Computed values

[r2SCAN+rVV10] In9Cu2Cs (P6/mmm): calculated density = 7.02 g/cc, energy relative to competing phases = 48 meV atom⁻¹, cohesive energy of the solid = 2.83 eV/atom, density of states at the Fermi level = 0.43 per eV per atom
[r²SCAN] CoMn2 (I4_1/amd), spin polarization neglected: calculated density = 9.15 g/cc, cohesive energy of the solid = 3.26 eV/atom, density of states at the Fermi level = 1.493 per eV per atom
[r2SCAN+rVV10] Zr2N2S (P-3m1): calculated density = 5.56 g/cc, energy relative to competing phases = 11 meV atom⁻¹, cohesive energy of the solid = 6.95 eV/atom
[r²SCAN] Ru2Lu7Te2 (Imm2): calculated density = 10.24 g/cc, energy relative to competing phases = -18 meV atom⁻¹, cohesive energy of the solid = 5.08 eV/atom, density of states at the Fermi level = 0.47 per eV per atom
[r²SCAN] PZT 80/20 (Cm): calculated density = 7.80 g/cc, energy relative to competing phases = 34 meV atom⁻¹, cohesive energy of the solid = 6.04 eV/atom
[r²SCAN] CaMgF4 (C2/c): calculated density = 3.18 g/cc, energy relative to competing phases = 36 meV atom⁻¹, cohesive energy of the solid = 5.22 eV/atom
[r²SCAN] PbTi3B (Pm-3m): calculated density = 7.37 g/cc, energy relative to competing phases = 40 meV atom⁻¹, cohesive energy of the solid = 5.02 eV/atom, density of states at the Fermi level = 0.63 per eV per atom
[r²SCAN] Al4Ba (I4/mmm): calculated density = 3.45 g/cc, energy relative to competing phases = -105 meV atom⁻¹, cohesive energy of the solid = 3.56 eV/atom, density of states at the Fermi level = 0.23 per eV per atom [lab value: density 3.54 g/cm³ (X-ray density)]